Computed values

Rh$_4$Ba$_2$Si$_5$ (space group Cmcm) was studied in r2SCAN meta-GGA, where its formation energy per atom equals -0.81 eV per atom. Within r2SCAN+U, Co$_3$La$_2$BaO$_9$ (space group P$\bar{1}$) is found to have a formation energy per atom of -2.31 eV per atom. LiTlMnBr6 (space group P312) was studied in r2SCAN+U+rVV10, where its formation energy per atom equals -1.01 eV per atom. Within r2SCAN meta-GGA, IrNiSi$_2$ (space group Pmm2) is found to have a formation energy per atom of -0.50 eV per atom. Within r2SCAN+rVV10, C$_8$H$_{10}$Br$_2$N$_6$O$_2$Zn (space group P$\bar{1}$) is found to have a formation energy per atom of -0.39 eV per atom. Within r2SCAN meta-GGA, GaFeMnW (space group F$\bar{4}$3m) is found to have a formation energy per atom of 0.03 eV per atom. Within r2SCAN meta-GGA, Zr$_5$MgP$_6$ (space group C2/m) is found to have a formation energy per atom of -1.39 eV per atom. Ti$_2$SrAs$_2$O (space group P4/mmm) was studied in r2SCAN meta-GGA, where its formation energy per atom equals -1.76 eV per atom. AuScSb$_2$ (space group Cm) was studied in r2SCAN meta-GGA, where its formation energy per atom equals -0.51 eV per atom. Within r2SCAN meta-GGA, Pb2ZrTiO6 (space group Cm) is found to have a formation energy per atom of -2.62 eV per atom. Within r2SCAN meta-GGA, Mg$_4$Y$_5$ (space group P6$_3$/mcm) is found to have a formation energy per atom of 0.00 eV per atom. Np$_3$CrNa$_4$N$_8$ (space group C2/m) was studied in r2SCAN meta-GGA, where its formation energy per atom equals -0.95 eV per atom. C$_6$H$_5$N$_3$OS (space group P2$_1$) was studied in r2SCAN+rVV10, where its formation energy per atom equals -0.06 eV per atom. NpCuAg$_2$O$_6$ (space group C2/m) was studied in r2SCAN+U, where its formation energy per atom equals -1.42 eV per atom. Within r2SCAN meta-GGA, BaRhP$_2$O$_8$ (space group C2/m) is found to have a formation energy per atom of -2.27 eV per atom. YNdBr$_5$ (space group P2$_1$/m) was studied in r2SCAN+rVV10, where its formation energy per atom equals -2.08 eV per atom. AlCuPdMg$_3$Y$_3$ (space group P$\bar{6}$) was studied in r2SCAN meta-GGA, where its formation energy per atom equals -0.42 eV per atom. BaMg13 (space group Fm-3c) was studied in r2SCAN meta-GGA, where its formation energy per atom equals -0.05 eV per atom. Zn$_4$CsSb$_3$O$_{12}$ (space group R3) was studied in r2SCAN meta-GGA, where its formation energy per atom equals -1.66 eV per atom. Within r2SCAN meta-GGA, NaAlH2 (space group Pm) is found to have a formation energy per atom of -0.15 eV per atom. Within r2SCAN meta-GGA, Al$_3$Sc$_9$N$_2$ (space group P$\bar{3}$m1) is found to have a formation energy per atom of -0.90 eV per atom. PuMnTlCl$_6$ (space group P$\bar{3}$1c) was studied in r2SCAN+U+rVV10, where its formation energy per atom equals -1.84 eV per atom. Within r2SCAN meta-GGA, Zn$_4$Au$_2$Mg (space group R$\bar{3}$m) is found to have a formation energy per atom of -0.25 eV per atom. Within r2SCAN+rVV10, RhCoTe$_4$ (space group P2/m) is found to have a formation energy per atom of -0.30 eV per atom. In$_2$Pt$_9$Pd (space group P4/mmm) was studied in r2SCAN meta-GGA, where its formation energy per atom equals -0.29 eV per atom. Ga$_3$Ag$_5$ (space group Immm) was studied in r2SCAN meta-GGA, where its formation energy per atom equals 0.05 eV per atom. Within r2SCAN meta-GGA, Ni2RuPt (space group I-4m2) is found to have a formation energy per atom of 0.04 eV per atom. Within r2SCAN meta-GGA, FeNbY$_2$Si$_2$ (space group P$\bar{4}$m2) is found to have a formation energy per atom of -0.60 eV per atom. Within r2SCAN meta-GGA, NiRuGaAl (space group F-43m) is found to have a formation energy per atom of -0.54 eV per atom. Mn$_7$SmO$_{12}$ (space group Im$\bar{3}$) was studied in r2SCAN+U, where its formation energy per atom equals -2.26 eV per atom. Within r2SCAN meta-GGA, CaB$_2$S$_3$O$_{13}$ (space group P2$_1$/m) is found to have a formation energy per atom of -1.96 eV per atom. CrK$_2$H$_5$ (space group P4/mmm) was studied in r2SCAN meta-GGA, where its formation energy per atom equals -0.26 eV per atom.